DFT results

Within SOGGA, Pt$_{3}$Cu$_{5}$ [R$\bar{3}$m, No. 166] is found to have a density of states within about 0.4 eV of the Fermi level of 0.546 states/eV per atom.